DFT results

According to r²SCAN+rVV10, YBiS3 [#11] has an electron mass parallel to the b-axis of 0.39 m_0, an effective mass of electrons at an angle of 9° to the normal of the (100) plane of 0.71 m_0 and an effective electron mass at 9° to the c direction of 2.9 m_0.

At the r2SCAN level, Mg3PN [#11] shows an effective mass of electrons at an angle of 20° to the normal of the (100) plane of 0.21 m_0, an electron mass parallel to the b-axis of 0.30 m_0 and an effective electron mass at 20° to the c direction of 0.36 m_0.

According to r²SCAN+rVV10, Ra2PuS6 [#137] has an ab-plane effective electron mass of 30 m_0.

According to r2SCAN, In2O(TeO3)2 [#15] has an effective electron mass at 3° to the c direction of 1.1 m_0, an effective mass of electrons at an angle of 3° to the normal of the (100) plane of 1.3 m_0 and an electron mass parallel to the b-axis of 1.7 m_0.

At the r²SCAN+rVV10 level, FrYS2 [#166] shows an ab-plane effective electron mass of 0.43 m_0 and an electron effective mass along c of 0.55 m_0.

According to r2SCAN, Sr3TeO6 [P-1] has a m_e* at 15° from the ab-plane normal of 0.52 m_0, a m_e* (22° from [1−10]) of 0.54 m_0 and a m_e* (26° from [110]) of 0.55 m_0.

According to r²SCAN+U, V2(PO4)(P2O7) [#2] has an electron effective mass at 13° from the b axis of 15 m_0 and a m_e* at 5° from a of 30 m_0.

At the r²SCAN+U+rVV10 level, MnH2F6 [#15] shows an effective electron mass at 2° to the c direction of 16 m_0 and an effective mass of electrons at an angle of 2° to the normal of the (100) plane of 40 m_0.

According to r²SCAN+rVV10, Tl2TcCl4F2 [#12] has an electron mass parallel to the b-axis of 1.3 m_0, a m_e* at 17° from a of 7.6 m_0 and a m_e* at 17° from the ab-plane normal of 27 m_0.

According to r²SCAN+rVV10, LiSb2F7 [Pnma] has an electron mass parallel to the b-axis of 0.47 m_0, a conduction-band effective mass along a of 0.97 m_0 and an electron effective mass along c of 1.0 m_0.

At the r²SCAN+rVV10 level, K3PrTm2Se6 [#12] shows a conduction-band effective mass along a of 0.47 m_0, an electron mass parallel to the b-axis of 0.47 m_0 and a conduction-band effective mass normal to the (001) plane of 0.72 m_0.

At the r²SCAN+rVV10 level, MnS2 [#186] shows an ab-plane effective electron mass of 0.86 m_0 and an electron effective mass along c of 3.1 m_0.